NiSi (Pnma), V migration by the interstitial mechanism, axes b < a < c; RPBE on r²SCAN geometries; m_V at the TS 0.99 Bohr magnetons